| Compound | System | Theory | Remark | Result |
|---|---|---|---|---|
| the gas-phase oxidative addition Ru(Me-amd)2(CO) + HCl → RuH(Me-amd)2Cl(CO) | Me-amd: N,N'-dimethylacetamidinate | PBE0-D3(BJ)//ωB97X-D3(BJ) | the same calculation in ωB97M-V missed its lab check on activation energies; part of the path wasn't followed, so the barrier may be higher; one step's saddle wasn't found in DFT | TS enthalpy at 298 K relative to separated reactants (singlet pathway, step 1 of 2) -16.5 kJ mol⁻¹ |
| vapor-phase conversion of IrF6 and BCl3 into IrClF5 and BCl2F by exchange of ligands | - | PBE0-D3(BJ)//ωB97X-D3(BJ) | not checked against measurements; strong spin-orbit coupling is left out | transition-state enthalpy at 298 K (relative to the separated reactants, quartet path, step 1 of 2) 62.6 kJ/mol |
| silylation channel of the gas-phase MoO2Br2 + Si2H6 reaction leading to MoO2(SiH3)Br + SiH3Br | - | r2SCAN-D4//ωB97X-D3(BJ) | not checked against measurements; DFT didn't confirm the whole path; part of the path wasn't followed, so the barrier may be higher | enthalpy of activation at 298 K measured from the separated reactants along the singlet path 133.7 kJ mol⁻¹ |
| gas-phase reaction HfCpCl3 + Si(NH2)4 → Hf(NH2)Cl3 + Si(NH2)3(cyclo[CHCHCHCHCH]) | second reactant: a molecular model of an amino group; surface modeled: silicon nitride | PBE0-D3(BJ)//ωB97X-D3(BJ) | not checked against measurements; another of the model's groups binds in the highest saddle, which may lie too low | TS enthalpy at 298 K relative to separated reactants (singlet pathway, step 1 of 2) 77.4 kJ mol⁻¹ |
| gas-phase reaction Ru(cyclo[CHCHCHCHN])(EtCp) + Si(NH2)4 → Ru(EtCp)(NH2) + Si(NH2)3(cyclo[NCHCHCHCH]) | second reactant: a molecular model of an amino group; surface modeled: silicon nitride | PW6B95-D3(BJ)//ωB97X-D3(BJ) | not checked against measurements | TS enthalpy at 298 K relative to separated reactants (singlet pathway, step 1 of 2) 79.2 kJ mol⁻¹ |
| gas-phase oxygen transfer CoCp(CO) + N2O → CoOCp(CO) + N2 | - | r2SCAN-D4//ωB97X-D3(BJ) | the same calculation in ωB97M-V missed its lab check on activation energies; part of the path wasn't followed, so the barrier may be higher | enthalpy change from the isolated reactants to the transition state of step 2 of 2 on the S = 1 surface at 298 K 12.9 kJ mol⁻¹ |
| vapor-phase conversion of BCl3 and BH3 into BHCl2 and BH2Cl by exchange of ligands | - | ωB97M-V//ωB97X-D3(BJ) | not checked against measurements | TS enthalpy at 298 K relative to separated reactants (singlet pathway, step 1 of 2) -7.8 kJ mol⁻¹ |
| the gas-phase oxidative addition Ru(CH2CHCH2)2 + H2 → RuH2(CH2CHCH2)2 | - | PW6B95-D3(BJ)//ωB97X-D3(BJ) | the same calculation in ωB97M-V missed its lab check on activation energies | TS enthalpy at 298 K relative to separated reactants (singlet pathway, step 2 of 2) -55.6 kJ mol⁻¹ |
| vapor-phase SiH2 insertion into a bond of ZrF4 producing Zr(SiH2F)F3 | - | PW6B95-D3(BJ)//ωB97X-D3(BJ) | the same calculation in ωB97M-V missed its lab check on activation energies | TS enthalpy at 298 K relative to separated reactants (singlet pathway, step 2 of 2) -112.4 kJ mol⁻¹ |
| the gas-phase ligand exchange MoCp(CO)2(NO) + AlCl3 → MoCl(CO)2(NO) + AlCpCl2 | - | ωB97M-V//ωB97X-D3(BJ) | not checked against measurements | TS enthalpy at 298 K relative to separated reactants (singlet pathway, step 1 of 2) 23.3 kJ mol⁻¹ |
| the gas-phase reaction SiCl3(CH2CH2CH3) + Si(NH2)(OSiH3)3 → SiCl2(NH2)(CH2CH2CH3) + SiCl(OSiH3)3 | second reactant: a molecular model of an amino group on oxide; surface modeled: silicon oxynitride | PW6B95-D3(BJ)//ωB97X-D3(BJ) | not checked against measurements | TS enthalpy at 298 K relative to separated reactants (singlet pathway, step 1 of 2) 35.6 kJ mol⁻¹ |
| the gas-phase ligand exchange Cu(acac)2 + AlH3 → CuH(acac) + AlH2(acac) | acac: acetylacetonate | r2SCAN-D4//ωB97X-D3(BJ) | not checked against measurements; a far lower saddle may exist | transition-state enthalpy at 298 K (relative to the separated reactants, doublet path, step 2 of 2) -123.0 kJ/mol |